Simulation summary

gaseous [FeCl3]2 | PBE0-D3(BJ) (remark: a ground state's spin is unsure) | r_min(Fe–Cl), centre to ligand 2.122 Å | longest Fe-Cl bond length, centre to ligand 2.318 Å | IAO atomic charge at the Fe center 1.49 e | Bader charge of the central Fe atom 1.57 e | distance between the two central atoms 3.178 Å